Calculated properties

With ωB97M-V/SMD//B3LYP-D4 with no outer waters, we obtain for the aqueous conversion of [RuO(O2)(OH)2(H2O)] (trigonal bipyramidal, triplet, ligand bound by 1 O) to [RuO(HO2)(OH)3] (trigonal bipyramidal, singlet, ligand bound by 1 O, protonated at O) (balanced by liquid water; ligand, in any protonation state: peroxide) (remark: not checked against measurements; a ligand is largely a radical, so the oxidation state is only formal) a standard free energy change ΔG° at 25 °C of 17.4 kJ mol⁻¹.
Calculations on the aqueous conversion of [Ge(C2O4)(OH)2(H2O)2] (octahedral, singlet, ligand bound by 2 carboxyl O) to [Ge(C2O4)(OH)2(H2O)] (trigonal bipyramidal, singlet, ligand bound by 2 carboxyl O) (balanced by liquid water; ligand, in any protonation state: oxalate) with LC-ωPBE-D3(BJ)/SMD//B3LYP-D4 with no outer waters (remark: not checked against measurements) yield a standard free energy change ΔG° at 25 °C of -16.6 kJ mol⁻¹.
Calculations on the aqueous conversion of [ZrF5(H2O)]⁻ (octahedral, singlet) to [ZrF5(H2O)2]⁻ (pentagonal bipyramidal, singlet) (balanced by liquid water) with r2SCAN-D4/SMD//B3LYP-D4 with no outer waters (remark: not checked against measurements) yield a standard free energy change ΔG° at 25 °C of 14.6 kJ mol⁻¹.
With PBE0-D3(BJ)/SMD//B3LYP-D4 with no outer waters, we obtain for the aqueous conversion of [Si(C9H6NO)(OH)3] (trigonal bipyramidal, singlet, ligand bound by 1 phenolic O and 1 ring N) to [Si(C9H6NO)(OH)3] (tetrahedral, singlet, ligand bound by 1 phenolic O) (ligand, in any protonation state: 8-hydroxyquinolinate) (remark: not checked against measurements) a standard free energy change ΔG° at 25 °C of 0.1 kJ mol⁻¹.